Calculated properties

SiH2I2 adsorbed on bare Mo(110), coverage 0.89 per nm², reacted: split into Si (on Mo), 2 × H (on Mo) and 2 × I (on Mo), 2 Si-H and 2 I-Si bonds opened by vdW-DF2 -> closest bonding distance of adsorbate Si to surface Mo 2.49 Å
CO adsorbed on Al/Ni-terminated NiAl(110) by optB88-vdW//rev-vdW-DF2 (remark: the same calculation in rev-vdW-DF2 missed its lab check on binding energies) -> Gibbs adsorption energy within the harmonic approximation at 200 °C and 10 Pa -0.09 eV, Gibbs adsorption energy within the harmonic approximation at 300 °C and 10 Pa 0.14 eV, Gibbs adsorption energy within the harmonic approximation at 400 °C and 10 Pa 0.36 eV